{"formula": "zinc blende BP", "sg": "F-43m", "case": "vanadium on the B site", "xc": "r2SCAN", "Bader charge on V for defect charge state q = +1 [e]": 1.19, "Bader charge on V for defect charge state q = 0 [e]": 1.12}
{"formula": "MgZn3Se4", "sg": "P-43m", "case": "vanadium on the Zn site, alloy with ordered site occupancies", "xc": "r2SCAN", "Bader charge on V for defect charge state q = +1 [e]": 1.43, "Bader charge on V for defect charge state q = 0 [e]": 1.24}
{"formula": "Al8SbAs7", "sg": "F-43m", "case": "vanadium on the Al site, site 16e of an ordered alloy, neighbours 3×As and 1×Sb, ⟨d⟩ = 2.49 Å", "xc": "r2SCAN", "Bader charge on V for defect charge state q = +1 [e]": 1.21, "Bader charge on V for defect charge state q = 0 [e]": 1.18}